First-principles data

Cs2NaRhCl6 [Fm-3m]; DFT (r2SCAN); electron effective mass: 0.81 m_0
KLi4NBr2 [R-3m]; DFT (r2SCAN); electron effective mass: 0.40 m_0
trigonal RbPtO6Br [P312]; DFT (PBEsol); electron effective mass: 2.13 m_0
Sr4SeTe3 [Cmmm]; DFT (PBEsol) (remark: doubtful); electron effective mass: 0.34 m_0
NaLaScNbO6 [R3]; EV93; electron effective mass: 2.78 m_0
tetragonal Ag2GaAlS4 [I-4]; DFT (LDA); electron effective mass: 0.17 m_0
trigonal NaFeO6Cl [P312]; TASK (remark: doubtful); electron effective mass: 6.80 m_0
monoclinic Zn2HgPI3 [Pm]; DFT (LDA); electron effective mass: 0.18 m_0
filled beta-cristobalite-type CsTaN2 [Fd-3m]; optB88-vdW; electron effective mass: 0.37 m_0
monoclinic MgBeZn4Se2Te4 [Cm]; DFT (r2SCAN); electron effective mass: 0.16 m_0
rhombohedral Ga4AlSbAs4 [R3m]; TASK; electron effective mass: 0.09 m_0
tetragonal Tl3InF4 [I4mm]; rVV10; electron effective mass: 0.34 m_0